Calculations on the initial uptake of TiCl4 with no inhibitor on pristine W(110) compared to a-TiO2 with a surface OH density of 4.1 per nm² (P_prec = 10 Pa) with transition-state theory on optB88-vdW//r²SCAN+rVV10 (no better than guessing on published processes) (remark: r2SCAN+rVV10 missed its lab check on sticking probabilities; first steps on ideal surfaces, not a film's selectivity; one patch of a glass that a learned potential made; this approach missed its lab check on selectivity; uptake on TiO2 may be too high; uptake on W(110) may be too high) yield a log10 of the relative uptake rate on W(110) versus TiO2 at 150 °C of 0.0, a log10 of the relative uptake rate on W(110) versus TiO2 at 250 °C of 0.0 and a log10 of the relative uptake rate on W(110) versus TiO2 at 350 °C of 0.0.